Calculated properties

BiLaBaO4 (space group Imma) was studied in DFT-r2SCAN, where its r2SCAN band gap without spin-orbit coupling equals 2.41 eV.
Within DFT-r2SCAN, Ni2Zr3Hf2 (space group C2/m) (remark: metallic, and in good metals electrons carry most of the heat) is found to have a bulk modulus divided by modulus of rigidity of 2.87, a longitudinal sound velocity v_L of 4.32 km/s, a v_t of 2.11 km/s, an average acoustic velocity of 2.37 km/s, a Debye temp. of 263 K and a theoretical minimum κ_L of 0.66 W/mK.
Within r²SCAN+rVV10, PdBa4SI2 (space group P2/m) is found to have a N_5d(E_F) of Ba in states/(eV·Ba atom) of 0.79, a N_4d(E_F) of Pd in states/(eV·Pd atom) of 0.087, a N_3p(E_F) of S in states/(eV·S atom) of 0.060 and a N_5p(E_F) of I in states/(eV·I atom) of 0.041.
Y2Mg7 (space group Cmcm) was studied in DFT-r2SCAN, where its Re ε_r at 633 nm wavelength equals -13 and its imaginary part of the relative permittivity at 633 nm equals 16.
Within DFT-HSE06, Tl2H2Se (space group C2/m) is found to have a computed electronic band gap of 1.3 eV.
Pt12MgY3 (space group P4/mmm) was studied in DFT-r2SCAN, where its imaginary part of the dielectric constant due to interband transitions at 0.5 eV equals 65, its imaginary part of the dielectric constant due to interband transitions at 0.75 eV equals 28, its imaginary part of the dielectric constant due to interband transitions at 1 eV equals 24, its imaginary part of the dielectric constant due to interband transitions at 1.25 eV equals 25, its imaginary part of the dielectric constant due to interband transitions at 1.5 eV equals 18 and its imaginary part of the dielectric constant due to interband transitions at 2 eV equals 22.
VCaSrF6 (space group P-31c) was studied in r²SCAN+U, where its spin splitting between the valence band edges equals 5.16 eV and its opposite-spin conduction band edge above the CBM equals 0.22 eV.
Within DFT-r2SCAN, ZrPdGa (space group Pnma) is found to have a mean atomic volume of 18 Å^3/atom.
Within r²SCAN+rVV10, C8H7BaNO5 (space group P-1) is found to have a hole effective mass along a direction 11° from [011] of 14 m₀, a hole effective mass along a direction 25° from [11−1] of 31 m₀ and a hole effective mass along a direction 8° from [1−11] of 46 m₀.
Fe2PO4Cl (space group C2/c) was studied in r²SCAN+U shifted to the HSE06 gap, where its threshold energy for direct absorption of 1 per micrometer equals 3.69 eV, its computed blueshift of the absorption onset from the bandgap equals 0.09 eV, its threshold energy for direct absorption of 10 per micrometer equals 5.57 eV, its direct contribution to the absorption coefficient at 589 nm equals 0.00 per μm and its theoretical maximum power conversion efficiency of a 0.5 μm thick solar cell from direct absorption equals 0.4 %.
Within DFT-r2SCAN, PtTl3Rb3O8 (space group R-3m) is found to have an electron effective mass for density of states calculations of 0.52 m₀, an electron effective density of states (Nc) at 300 K of 9.5e+18 cm⁻³, an energy separation to the next conduction band of 1.61 eV, a hole mass of 2.0 m₀, a DOS effective mass m*_DOS (holes) of 3.3 m₀ and a valence-band effective DOS at 300 K of 1.5e+20 cm⁻³.
CuPdSc (space group I4mm) was studied in DFT-r2SCAN, where its Sc-site V_zz equals 0.26 ×10²¹ V/m², its η_Q(Sc) equals 0.00, its unsigned quadrupole coupling constant (QCC) of Sc equals 1.40 MHz, its highest Sc NQR frequency equals 0.301 MHz, its Pd-site V_zz equals -4.13 ×10²¹ V/m² and its η_Q(Pd) equals 0.00.